Calculated properties

Q: What does r²SCAN+rVV10 give for orthorhombic ScInTe3 [No. 36]?
A: The mean on site force constant (Sc) is 90 N/m, the mean on site force constant (In) is 116 N/m and the mean on site force constant (Te) is 91 N/m.

Q: What does r²SCAN give for orthorhombic ScTaO4 [No. 30]?
A: The mean on site force constant (Sc) is 234 N/m, the mean on site force constant (Ta) is 521 N/m and the mean on site force constant (O) is 228 N/m.

Q: What does r²SCAN give for ZnGeAsP [R3m]?
A: The mean on site force constant (Zn) is 120 N/m, the mean on site force constant (Ge) is 182 N/m, the mean on site force constant (As) is 149 N/m and the mean on site force constant (P) is 193 N/m.

Q: What does r²SCAN give for trigonal LaRhTeO6 [No. 163]?
A: The mean on site force constant (La) is 147 N/m, the mean on site force constant (Rh) is 538 N/m, the mean on site force constant (Te) is 676 N/m and the mean on site force constant (O) is 220 N/m.